DFT results

r²SCAN predicts that a Be–vacancy defect pair (Be_Ga–V_N) in wurtzite gallium nitride (space group #186) (charge +2) (remark: such values missed their lab check) has a N 1s ΔBE (initial state, defective minus perfect crystal, 3-atom average at 2.2 Å from the defect center) of 0.38 eV, a N 1s ΔBE (initial state, defective minus perfect crystal, 3-atom average at 3.4 Å from the defect center) of 1.06 eV and a N 1s ΔBE (initial state, defective minus perfect crystal, 2-atom average at 4.2 Å from the defect center) of 1.10 eV.